1. Ti-Al-Cu compound Ti3Al2Cu (P-3m1): BLYP (remark: doubtful: it includes the strain energy of another functional's geometry) enthalpy of formation -0.21 eV atom⁻¹
2. Nb3As2 (P4/m): BEEF-vdW enthalpy of formation -0.55 eV atom⁻¹
3. Hg3Pb2SeTe4 (I4mm): DFT-r2SCAN enthalpy of formation -0.20 eV atom⁻¹
4. Zr-Nb-Ir compound ZrNbIr10 (C2/m): r2SCAN+SOC (remark: doubtful: it includes the strain energy of another functional's geometry) enthalpy of formation -0.43 eV atom⁻¹
5. Al2CuPTe2 (I-4m2): DFT-r2SCAN enthalpy of formation -0.50 eV atom⁻¹
6. strontium titanium tin oxide (Sr2TiSnO6) (Pmm2): DFT-HSE06 enthalpy of formation -2.75 eV atom⁻¹
7. barium lanthanum iron oxide (BaLaFeO4) (I4mm): DFT-PBEsol (remark: doubtful) enthalpy of formation -2.58 eV atom⁻¹
8. Al2Ga3InAs2Sb4 (P1), ordered, space group P1, 43% unlike pairs: DFT-r2SCAN enthalpy of formation -0.30 eV atom⁻¹